When RbSb2O3Br [R3m, no. 160] is calculated with r2SCAN+rVV10, the density is 4.47 g/cc, the energy relative to competing phases is 34 meV atom⁻¹ and the atomization energy per atom is 3.92 eV atom⁻¹. We ran r²SCAN on β-tantalum oxynitride [P21/c, no. 14] and found that its density is 10.95 g/cc, its energy relative to competing phases is -53 meV atom⁻¹ and its atomization energy per atom is 7.37 eV atom⁻¹. In the lab, NiCl2 (R-3m) shows a density of 3.51 g/cm³ (hexagonal). When CdCl2-type nickel(II) chloride is calculated with r2SCAN+U, the density is 3.39 g/cc and the energy relative to competing phases is -438 meV atom⁻¹. We ran r2SCAN+rVV10 on AuTlCl2 [C2/m, no. 12] and found that its density is 7.34 g/cc and its atomization energy per atom is 2.93 eV atom⁻¹. When Na2O2 (hexagonal, P-62m) is measured, the density is 2.6 g/cm³. We ran GGA-PBE on sodium peroxide [Immm, no. 71] and found that its density is 2.37 g/cc and its atomization energy per atom is 3.15 eV atom⁻¹. When CaMn3Ge4O12 [Im-3] is calculated with r²SCAN, the density is 5.77 g/cc, the energy relative to competing phases is 95 meV atom⁻¹ and the atomization energy per atom is 5.03 eV atom⁻¹. We ran r²SCAN on Cd4KP3 [Cmcm, no. 63] and found that its density is 4.70 g/cc and its atomization energy per atom is 2.17 eV atom⁻¹. We ran r²SCAN on AlNaC [P63/mmc, no. 194] and found that its density is 2.27 g/cc and its atomization energy per atom is 3.97 eV atom⁻¹.